{"compound": "Co3Fe13", "space_group": "P4/mmm, #123", "method": "r²SCAN with spin-orbit coupling in second variation", "orbital magnetic moment of the most magnetic atom (r2SCAN) [μ_B]": 0.041}
{"compound": "mullite-type Al5O9B", "system": "start: r²SCAN", "method": "G0W0 from r²SCAN", "lowest direct Eg^QP (G0W0 from r2SCAN) [eV]": 8.36, "offset of the smallest direct gap above the band gap in G0W0 starting from r2SCAN [eV]": 0.01}
{"compound": "SrO2", "space_group": "Immm", "method": "derived from the RPA on formation and cohesion (on r²SCAN's orbitals)", "RPA formation energy per O atom [eV]": -3.24}
{"compound": "NbLiRb2Se4", "space_group": "Fddd, #70", "method": "r²SCAN+rVV10", "crystal density [g/cc]": 3.86, "formation energy with respect to competing phases [meV atom⁻¹]": 23, "atomization energy per atom [eV/atom]": 3.88}
{"compound": "ScNb2O6", "space_group": "P21/c", "system": "(10-1) surface", "method": "r2SCAN", "work function [eV]": 4.38}
{"compound": "VSnO2", "space_group": "C2/m, #12", "method": "r2SCAN", "remark": "the magnetic order is undecided", "highest magnetic moment on any atom [μ_B]": 1.57, "μ_0M_s [T]": 0.42, "magnitude of the spin polarisation P at the Fermi energy [%]": 34, "energy of the lowest non-ferromagnetic order relative to the ferromagnetic state [meV per magnetic atom]": 4}
{"compound": "Mg2MnFe3", "space_group": "R-3m", "method": "r2SCAN", "G-modulus [GPa]": 51, "E-modulus [GPa]": 124}
{"compound": "ZnPd5Mn2", "space_group": "Pbam, #55", "system": "(0 1 0) face", "method": "r2SCAN", "surface energy [J/m²]": 1.75}
{"compound": "half-Heusler MgCuSb", "space_group": "F-43m", "method": "the RPA on a reaction (on r²SCAN's orbitals)", "energy released on reaction with solid S (RPA) [eV per S atom]": 2.40}
{"compound": "RuNb4Ta4", "space_group": "I4/mmm, #139", "method": "r2SCAN", "bulk modulus [GPa]": 204}
{"compound": "NdNiC", "space_group": "P42/mmc", "method": "r2SCAN", "crystal density [g/cc]": 7.23, "formation energy with respect to competing phases [meV atom⁻¹]": -29, "density of states at the Fermi level [per eV per atom]": 0.33}
{"compound": "Zn3MnS4", "space_group": "P3m1", "system": "start: HSE06", "method": "G0W0 from HSE06", "bandgap from single-shot GW on top of HSE06 [eV]": 3.94, "minimum spin-conserving direct band gap (HSE06+G0W0) [eV]": 3.94, "energy separation between spin-up and spin-down conduction band minima from one-shot GW on HSE06 [eV]": 0.00, "VBM exchange splitting ΔEex (G₀W₀/HSE06) [eV]": 0.00}
{"compound": "Fe4KSi3O12", "space_group": "P1, #1", "method": "the RPA on the spins' coupling (on r²SCAN+U's orbitals)", "RPA energy difference ΔE = E(AFM) − E(FM) [meV per magnetic atom]": -65}
{"compound": "PtSc3Ge3", "space_group": "C2/m, #12", "method": "r2SCAN", "net spin moment [Bohr magnetons per atom]": 0.00}
{"compound": "Ga2BaLi2Ge2", "space_group": "R-3m, #166", "method": "r2SCAN", "volume per atom [Å3/atom]": 20.5}
{"compound": "Cd5OS4", "space_group": "P21, #4", "system": "(0 0 1) face", "method": "r²SCAN+rVV10", "ionization energy [eV]": 6.53}
{"compound": "Ca2SrO3", "space_group": "P-3m1, #164", "method": "HSE06", "calculated minimum direct band gap [eV]": 5.31}
{"compound": "BaMo2O9Se", "space_group": "P21, #4", "method": "r2SCAN", "ΔHf [eV/atom]": -2.09}
{"compound": "MnCuAl2", "space_group": "I4/mmm", "system": "double counting: fixed, bands: r2scan, kelvin: 600", "method": "r²SCAN+DMFT at 600 K with a fixed double counting, paramagnetic", "gap in the paramagnetic DMFT spectral function [eV]": 0.0, "largest long-lived local moment of the paramagnet along a single axis from dynamical mean-field theory [μ_B]": 1.67, "largest unscreened (instantaneous) local moment along one axis within DMFT [μ_B]": 2.37}
{"compound": "AlZnON", "space_group": "Pmc21, #26", "method": "a fit to the RPA's screening (on r²SCAN's bands)", "inverse screening length [Å⁻¹]": 1.40}
{"compound": "NbBO4", "space_group": "I41/amd", "system": "start: HSE06", "method": "G0W0 from HSE06 (with r²SCAN's spin-orbit coupling added)", "lowest direct QP gap from one-shot GW on HSE06 with spin-orbit interaction included [eV]": 4.76, "smallest vertical gap relative to the band gap Eg, both from HSE06-based G₀W₀ with spin-orbit effects included [eV]": 0.00}
{"compound": "YCrB2O6", "space_group": "R-3, #148", "method": "HSE06", "calculated minimum direct band gap [eV]": 5.16, "bandgap calculated with spin–orbit coupling (SOC) [eV]": 5.16}
{"compound": "Al5Si", "space_group": "Cmmm, #65", "method": "r2SCAN", "crystal density [g/cc]": 2.91, "formation energy with respect to competing phases [meV atom⁻¹]": 96, "atomization energy per atom [eV/atom]": 3.68, "density of states at the Fermi level [per eV per atom]": 0.36}
{"compound": "CsHg8", "space_group": "I4/mmm", "method": "r2SCAN", "ΔHf [eV/atom]": -0.13}